First-principles data

| Formula | Space group | Case | Theory | Result |
|---|---|---|---|---|
| monoclinic BaHBrCl | Pm | - | r2SCAN+D4 | lowest optical phonon at the zone centre (negative if imaginary) 47.60 cm⁻¹; mean electronic relative permittivity 3.011; long-wavelength refractive index (mean over directions) 1.735 |
| orthorhombic La4Se3O4 | Amm2 | (010)-plane biaxial strain: -0.8% | DFT (LDA) | energy relative to the unstrained cell 1.327 meV/atom; mean in-plane stress, positive in tension -1.341 GPa |